We ran PBEsol on an indium-on-magnesium substitution in monoclinic MgCdZn4O6 [Pm, no. 6] (1 in 4) and found that its substitution energy is 2.68 eV. We ran PBEsol on a nitrogen-on-phosphorus substitution in triclinic In3Al3PAs5 [P1, no. 1] (1 in 4) and found that its substitution energy is 0.63 eV. When a rhodium-on-cobalt substitution in Hg2CuTi-type Mn2CoGa (1 in 8) is calculated with N12 (remark: doubtful: it includes the strain energy of another functional's geometry), the substitution energy is -0.25 eV. When a copper-on-silver substitution in orthorhombic Ag2S3 [Fdd2, no. 43] (1 in 12) is calculated with optB86b-vdW (remark: doubtful: it includes the strain energy of another functional's geometry), the substitution energy is -0.45 eV. We ran LAK on a mercury-on-silver substitution in cubic AgSnBi [F-43m, no. 216] (1 in 8) (remark: doubtful: it includes the strain energy of another functional's geometry) and found that its substitution energy is 0.62 eV. When a zinc-on-palladium substitution in cubic Pd2P [Fm-3m, no. 225] (1 in 16) is calculated with SCAN+rVV10 (remark: doubtful: it includes the strain energy of another functional's geometry), the substitution energy is 0.56 eV. We ran MS0 on a silver-on-copper substitution in cubic LaCu3O4 [Pm-3n, no. 223] (1 in 12) (remark: doubtful: it includes the strain energy of another functional's geometry) and found that its substitution energy is 0.46 eV. When a selenium-on-silicon substitution (site 2 of 2) in coesite (silica) [C2/c, no. 15] (1 in 8) is calculated with PBEsol, the substitution energy is 8.14 eV.